When the initial uptake of (1-ethyl-1,4-cyclohexadiene)(ethylbenzene)ruthenium after the inhibitor butylphosphonic acid (100 Pa; a full layer wherever it stays) on bare TiN(100) versus amorphous SiO2 with 4.1 OH per nm² (precursor at 10 Pa) is calculated with transition-state theory on r2SCAN+rVV10 (no better than guessing on published processes) (remark: this method missed its lab check on sticking probabilities; first steps on ideal surfaces, not a film's selectivity; one patch of a glass that a learned potential made; the reference surface relaxed to a lower form; the slab has a lower form; this approach missed its lab check on selectivity; uptake on SiO2 may be too low; uptake on TiN(100) may be too low), the base-10 logarithm of the TiN(100)-to-SiO2 uptake rate ratio at 150 °C is -72.1, the base-10 logarithm of the TiN(100)-to-SiO2 uptake rate ratio at 250 °C is -59.3 and the base-10 logarithm of the TiN(100)-to-SiO2 uptake rate ratio at 350 °C is -50.7.